Crystal & Symmetry & Case & Theory & Remark & Result \\
\hline
CSi5 & Cmc21 & - & LDA & - & heat of formation 0.3 eV/atom \\
Ba3B2As4 & P212121 & - & GGA-PBE & - & harmonic average of the effective mass of holes over crystal directions 1.337 m_e \\
fluorite-type NiSi$_2$ & - & uniaxially strained by -1% along [001] & r²SCAN & without LO-TO splitting & highest Γ-point phonon frequency 346 cm⁻¹ \\
Ta$_2$NbN$_3$ & R32, No. 155 & ε$_{biax}$ = +1.6% in the (10$\bar{1}$0) plane & r²SCAN & without LO-TO splitting & highest Γ-point phonon frequency 577 cm⁻¹ \\
HfGeO$_4$ & Cmmm, No. 65 & keeping the TiGeO$_4$ lattice & GGA-PBEsol & - & static ε$_r$ 17 \\
Fe$_5$CuSe$_6$ & R$\bar{3}$, No. 148 & - & r²SCAN & - & mean density of states in a window of roughly ±0.4 eV centred on E$_F$ 0.834 states/eV per atom; electron spin polarization in an energy window around E$_F$ -30.66 %; largest single-site spin moment (m$_{max}$) 3.000 μB \\
CaFeOS & Cmc2$_1$, No. 36 & pressure: 4 GPa & PBE0 & - & largest single-site spin moment (m$_{max}$) 3.397 μB \\
CdAl$_2$Se$_2$Te$_2$ & C2, No. 5 & ε$_{biax}$ = +3% in the (001) plane & GGA-PBEsol & - & cell parameter a 8.552 Å; b lattice parameter 11.49 Å; c-axis length 5.943 Å; D$_{calc}$ 4.622 g/cm3; mean nearest-neighbor separation 2.531 Å; shortest center-to-vertex distance in the Al coordination polyhedron 2.428 Å \\